[HSE06 hybrid DFT] Hf3NbC4 (Cmmm), Si(C) (next to 4 Hf and 2 Nb), 1 in every 16 substituted: density of states within about 0.4 eV of the Fermi level = 0.186 states/eV per atom
[DFT (PBEsol)] ZrTiVN3 (P3m1), Ta(Zr), 1 in every 4 substituted (remark: doubtful: the cells may differ in a second way, such as a distortion that only some of them made, so their differences needn't come from the stated change): density of states within about 0.4 eV of the Fermi level = 0.479 states/eV per atom
[r2SCAN+D3(BJ)-ATM+SOC] Sr3Pd2Al9 (Immm), Sn(Al) (4-fold site), doped with 11.1% tin: density of states within about 0.4 eV of the Fermi level = 0.373 states/eV per atom
[TM] Fe5CoRh2 (I4/mmm): density of states within about 0.4 eV of the Fermi level = 0.633 states/eV per atom, spin polarisation near the Fermi level = -51.78 %, largest spin moment on one atom = 2.950 μB
[rev-vdW-DF2] SrMgAlSn2 (I-4m2), Sb(Sn), 1 in every 10 substituted: density of states within about 0.4 eV of the Fermi level = 0.351 states/eV per atom
[DFT (PBEsol)] Pt4NiCuAl9 (Cm), Vac(Pt)⁰ (site 1 of 4), 45-atom simulation cell: density of states within about 0.4 eV of the Fermi level = 0.442 states/eV per atom
[r2SCAN+D3(BJ)] CdI2-type hafnium ditelluride, La(Hf), 1 in every 9 substituted: density of states within about 0.4 eV of the Fermi level = 0.197 states/eV per atom
[DFT (PBEsol)] ε-Fe5Al8, Ge(Al) (11-fold site), 1 in every 16 substituted: density of states within about 0.4 eV of the Fermi level = 0.580 states/eV per atom, spin polarisation near the Fermi level = -51.30 %, net spin moment of the cell = 14.15 μB, largest spin moment on one atom = 1.942 μB
[HISS] Ga3Al3NAs5 (Pm), Vac(Ga)⁰ (site 3 of 3), 24-atom simulation cell: density of states within about 0.4 eV of the Fermi level = 0.243 states/eV per atom
[r2SCAN meta-GGA] Cu2Al3 (P-3m1), Nb(Al) (11-fold site), 1 in every 18 substituted: density of states within about 0.4 eV of the Fermi level = 0.287 states/eV per atom
[DFT (PBEsol)] Ba2Au5SbAs2 (P-4m2) (remark: doubtful): density of states within about 0.4 eV of the Fermi level = 0.328 states/eV per atom
[DFT-LDA] Ba2Al (P-62m), Sn(Al) (3-fold site), doped with 16.7% tin: density of states within about 0.4 eV of the Fermi level = 1.166 states/eV per atom
[DFT (PBEsol)] Ru2PtAl3 (Cmmm), Vac(Al)⁰ (14-fold site), 24-atom simulation cell: density of states within about 0.4 eV of the Fermi level = 0.645 states/eV per atom
[HSE06 hybrid DFT] WTiSn2S8 (C2/m), neutral S vacancy (next to 2 Sn and 1 Ti), 24-atom cell: density of states within about 0.4 eV of the Fermi level = 0.270 states/eV per atom
[DFT (PBEsol)] Ti3Ir4In (P4/mmm): density of states within about 0.4 eV of the Fermi level = 0.646 states/eV per atom
[r2SCAN meta-GGA] Ti5Se4 (I4/m), Sc(Ti) (7-fold site), 1 in every 15 substituted: density of states within about 0.4 eV of the Fermi level = 0.762 states/eV per atom
[r2SCAN meta-GGA] HfFeB4 (Cmmm), Ga(B) (site 2 of 3), 1 in every 16 substituted: density of states within about 0.4 eV of the Fermi level = 0.334 states/eV per atom
[DFT-LDA] Ca8Pt16Al11GaSi4 (Imm2): density of states within about 0.4 eV of the Fermi level = 0.482 states/eV per atom
[PBEsol+D3] NaBi2 (Fd-3m) (remark: doubtful): density of states within about 0.4 eV of the Fermi level = 0.303 states/eV per atom
[DFT (PBEsol)] CaGa3Al (I4mm), Zn(Al), 1 in every 9 substituted (remark: doubtful): density of states within about 0.4 eV of the Fermi level = 0.257 states/eV per atom
[r2SCAN meta-GGA] TiWCoPt (Pmmm), Ir substituting for Pt, 1 in 8: density of states within about 0.4 eV of the Fermi level = 0.841 states/eV per atom
[r2SCAN+D3(BJ)-ATM+SOC] Ir2PdZn4 (I4/mmm), Vac(Pd)⁰, 28-atom simulation cell: density of states within about 0.4 eV of the Fermi level = 0.295 states/eV per atom
[HSEsol] La4Co2Sn5 (C2/m): density of states within about 0.4 eV of the Fermi level = 0.448 states/eV per atom
[GAM] Cu3BiSe4 (I-42m): density of states within about 0.4 eV of the Fermi level = 0.586 states/eV per atom
[HSE06 hybrid DFT] Nb4Ir3Rh (Pmmm), Vac(Ir)⁰ (next to 4 Ir and 8 Nb), 32-atom simulation cell: density of states within about 0.4 eV of the Fermi level = 0.676 states/eV per atom
[WC] MgVRuCo (F-43m), Ru(Mg)⁰, 32-atom simulation cell: density of states within about 0.4 eV of the Fermi level = 0.691 states/eV per atom, spin polarisation near the Fermi level = 10.89 %, net spin moment of the cell = 3.688 μB, largest spin moment on one atom = 0.747 μB
[r2SCAN+D3(BJ)] NbSn2S6 (R-3): density of states within about 0.4 eV of the Fermi level = 0.240 states/eV per atom
[DFT-LDA] LaRhIn (P31m): density of states within about 0.4 eV of the Fermi level = 0.746 states/eV per atom
[rev-vdW-DF2] Hf5Se7Te3 (P3m1), Vac(Te)⁰ (site 3 of 3), 45-atom simulation cell: density of states within about 0.4 eV of the Fermi level = 0.292 states/eV per atom
[DFT-LDA] Y3Pd12Ag (P4/mmm): density of states within about 0.4 eV of the Fermi level = 0.731 states/eV per atom
[HSE06 hybrid DFT] BaNi2Sn2O7 (I4/mmm), Vac(Sn)⁰, 24-atom simulation cell (remark: not the ground state): density of states within about 0.4 eV of the Fermi level = 0.058 states/eV per atom, spin polarisation near the Fermi level = 54.94 %, net spin moment of the cell = 4 μB, largest spin moment on one atom = 1.052 μB
[DFT (PBEsol)] Ca2Ir3ZnGa4 (P-4m2), Hg(Ga) (site 2 of 3), 1 in every 16 substituted: density of states within about 0.4 eV of the Fermi level = 0.448 states/eV per atom